Simulation summary

* monoclinic hafnium dioxide, N-N pair (NO–NO), O sites: CN = 3 to Hf, d_avg = 2.08 Å, and CN = 3 to Hf, d_avg = 2.08 Å, M = 2 μB (q = +2), 1 μB (q = +1): HISS (remark: the spin is unsure; the host also self-traps holes; such values missed their lab check) free-to-bound emission linewidth at 0 K (hole capture in charge state +1) 0.60 eV